Calculated properties

compound & symmetry & system & functional & remark & result \\
\hline
BiTaO$_{4}$ & C2 & - & HSE06 & - & onset of the high-absorption region (α ≥ 10/μm) 4.686 eV; 589 nm reflectivity 13.64 %; real refractive index (589 nm) 2.171; absorption index k at 589 nm 0.000; real refractive index (193 nm) 2.337; absorption index k at 193 nm 1.189 \\
palmierite-type Ba$_{3}$Nb$_{2}$O$_{8}$ & - & under biaxial strain of -2.4% in the (0001) plane & HSE06+BSE & - & lowest direct exciton binding energy 1.252 eV; spectral position of the lowest-energy bright exciton 5.146 eV; n$_{BSE}$(589 nm) 2.012 \\
Ti$_{2}$P$_{2}$TeSe & Imm2 & - & HSE06 & - & cell volume per atom 17.3 A^3/atom \\
Cs$_{3}$K$_{3}$TeS$_{2}$Se$_{3}$ & R3 & - & LDA & doubtful: it includes the strain energy of another functional's geometry & ΔH$_{f}$ -0.94 eV atom⁻¹ \\